{"compound": "amorphous SiO2 film surface with an areal OH density of 4.1/nm²", "system": "reaction O-H* + HfCp2Me2 → O-Hf(C5H5)2Me* + CH4 (HfCp2Me2 = bis(cyclopentadienyl)dimethylhafnium), A = 1.45 nm² per cell", "method": "r²SCAN+rVV10", "remark": "not checked against measurements; one patch of a glass that a learned potential made; the slab has a lower form", "reaction energy (from the separated reactants to the adsorbed products) [eV]": -2.67, "reaction energy (from the separated reactants to the separated products) [eV]": -2.51, "desorption energy of the gaseous product [eV]": 0.16}
{"compound": "amorphous InGaZnO4 cooled from the melt at 270 K/ps", "system": "Zn atom (bonded to 5 O at 1.97 to 2.43 Å), melt-quench model no. 7, without defects", "method": "LAK on r²SCAN geometries", "remark": "such values missed their lab check; a learned potential made the glass", "quadrupole coupling C_Q of ⁶⁷Zn [MHz]": 19.6}